Calculated properties

compound, system, theory, remark, result
wurtzite GaN alloyed with Nd at 4.17% of the cation sites, "stress-free, one quasi-random Ga46Nd2N48 cell", HSE06 hybrid DFT, not checked against measurements, squared thickness-mode coupling factor k_t² 2.0 %
gaseous TeO2(OH)2⁺, "doublet, cation of: dihydroxodioxotellurium", ωB97X-D3(BJ), -, shortest center-to-ligand Te-O distance 1.751 Å; largest Te–O separation between centre and ligand 1.907 Å; minimum O-Te-O angle 94 °; widest O–Te–O angle 121 °
the reaction Mo(CH2CHCH2)* + O* → Mo(CH2CCH2)* + OH* on Mo(321), -, rev-vdW-DF2, this method missed its lab check, E_act vs. separately adsorbed reactants 1.55 eV
"CH3/Si(111) (1 ML, atop)", "O atom (in CO2; bonded to C) of reacted CO2 (turned into C2H3O2 (with CH3 from the slab, on Si)), coverage 0.87 per nm²", r²SCAN on r²SCAN+rVV10 geometries, "other products may be lower; less sure, as electrons probably drifted into a level that the hole pulls down", "final-state Bader charge of O, including the core-hole charge -0.70 e; adsorbate's uptake of Bader electrons in response to core ionisation (overstates the charge transfer) 0.56"